Simulation summary

PBEsol gives Ti2Rh2Co3Ni [Fmmm] (+2.4% uniaxial strain along [001], other dimensions held) (remark: without LO-TO splitting) a highest phonon wavenumber at q = 0 (without LO–TO splitting) of 277 cm^-1. PET-OMat-S (machine-learned potential) gives Mn4Zn3GaSi4 [Amm2] (remark: without LO-TO splitting) a highest phonon wavenumber at q = 0 (without LO–TO splitting) of 379 cm^-1. PET-OMat-S (machine-learned potential) predicts that Al3Ga2Sb3As2 [No. 44] (remark: without LO-TO splitting) has a highest phonon wavenumber at q = 0 (without LO–TO splitting) of 330 cm^-1. PBEsol predicts that AgCaAs [No. 186] (remark: without LO-TO splitting) has a highest phonon wavenumber at q = 0 (without LO–TO splitting) of 237 cm^-1. LDA gives BiIn4Sb3 [No. 107] (remark: without LO-TO splitting) a highest phonon wavenumber at q = 0 (without LO–TO splitting) of 149 cm^-1. PBEsol gives VW3Si2C6 [No. 156] (remark: without LO-TO splitting) a highest phonon wavenumber at q = 0 (without LO–TO splitting) of 769 cm^-1. PET-OMat-S (machine-learned potential) predicts that ZnAu2Pd2 [No. 139] (remark: without LO-TO splitting) has a highest phonon wavenumber at q = 0 (without LO–TO splitting) of 203 cm^-1. PBEsol predicts that OsGa3 [P42/mnm] (+2.4% biaxial strain in the (001) plane) (remark: without LO-TO splitting) has a highest phonon wavenumber at q = 0 (without LO–TO splitting) of 281 cm^-1. PET-OMat-S (machine-learned potential) gives GaMnGe [No. 129] (shear strain of +0.75% between the [110] and [001] directions) (remark: without LO-TO splitting) a highest phonon wavenumber at q = 0 (without LO–TO splitting) of 261 cm^-1. PBEsol gives Ba2LaNbO6 [C2/m] (+2% uniaxial strain along [010]) (remark: without LO-TO splitting) a highest phonon wavenumber at q = 0 (without LO–TO splitting) of 747 cm^-1. PET-MAD-S 1.6 (machine-learned potential) gives Ga3ZnZr2 [No. 166] (remark: without LO-TO splitting) a highest phonon wavenumber at q = 0 (without LO–TO splitting) of 293 cm^-1. rVV10 predicts that CdAt2 [No. 166] (under 2 GPa) (remark: without LO-TO splitting) has a highest phonon wavenumber at q = 0 (without LO–TO splitting) of 121 cm^-1. r2SCAN+D4 predicts that Ag3RbTe2 [No. 164] ((0001) in-plane biaxial strain of -0.8%) (remark: without LO-TO splitting) has a highest phonon wavenumber at q = 0 (without LO–TO splitting) of 229 cm^-1. HSE06 gives HgNa2SiS3Te [No. 8] (lattice parameters set to Ag2HgSiS3Te values) (remark: without LO-TO splitting) a highest phonon wavenumber at q = 0 (without LO–TO splitting) of 547 cm^-1. HSE06 gives SnTa2 [No. 139] (remark: without LO-TO splitting) a highest phonon wavenumber at q = 0 (without LO–TO splitting) of 200 cm^-1. rev-vdW-DF2 predicts that BiBr3 (bismuth(III) bromide) [No. 12] (remark: without LO-TO splitting) has a highest phonon wavenumber at q = 0 (without LO–TO splitting) of 161 cm^-1.